[r²SCAN] Sr₂GdNbO₆ [P2₁/c, monoclinic]: bulk over shear modulus = 1.98, longitudinal sound speed = 6.32 km/s, transverse sound speed = 3.47 km/s, mean sound speed = 3.87 km/s, Debye temperature = 474 K, minimum lattice thermal conductivity = 1.2 W/(m K)
[r²SCAN] BaTm2O4 [Pnma]: hole mass (along c) = 2.0 m_e, hole mass (along b) = 2.2 m_e, hole mass (along a) = 5.9 m_e
[r²SCAN] LaMgInSn [Pmmm, orthorhombic]: quadrupole coupling size (Mg) = 2.55 MHz, highest NQR line (Mg) = 0.718 MHz, field gradient Vzz (In) = -14.2 ×10²¹ V/m², field gradient's asymmetry (In) = 0.63, quadrupole coupling size (In) = 264 MHz, highest NQR line (In) = 42.6 MHz
[r2SCAN+rVV10] Rb₃Y₃ThTe₈ [R3̄m, rhombohedral]: field gradient Vzz (Rb) = -3.11 ×10²¹ V/m², field gradient's asymmetry (Rb) = 0.50, quadrupole coupling size (Rb) = 10.0 MHz, highest NQR line (Rb) = 5.23 MHz, field gradient Vzz (Y) = 0.159 ×10²¹ V/m², field gradient's asymmetry (Y) = 0.57
[r²SCAN] GaZrF5 [P21/c]: nearest neighbours (Zr–F) = 2.04 Å, nearest neighbours (Ga–F) = 2.16 Å
[r2SCAN+rVV10] C₆H₁₂O₄S [P2₁, monoclinic]: energy above hull = 159 meV/atom, cohesive energy = 4.31 eV/atom, density = 1.67 g/cm³
[r²SCAN] SmAuPb [P63/mmc]: energy of formation = -0.67 eV/atom
[r²SCAN] Mo₂Ni₆Cu [P4₂/mnm, tetragonal]: field gradient Vzz (Mo) = -3.29 ×10²¹ V/m², field gradient's asymmetry (Mo) = 0.15, quadrupole coupling size (Mo) = 1.75 MHz, highest NQR line (Mo) = 0.522 MHz, field gradient Vzz (Cu) = 0.70 ×10²¹ V/m², field gradient's asymmetry (Cu) = 0.23